DFT results

When Bi₂SnPd (Cmmm) is calculated with optB88-vdW (remark: doubtful), the mean Fermi speed is 7.923 10⁵ m/s.
When InAu (I4₁/amd) is calculated with HISS (remark: doubtful), the mean Fermi speed is 12.69 10⁵ m/s.